DFT results

Task: estimate the HSE06+D3 result for a 2D sheet of Hf2S4Se2Zr (Cm) (layer count 1).
Answer: conduction band minimum below the vacuum level 4.89 eV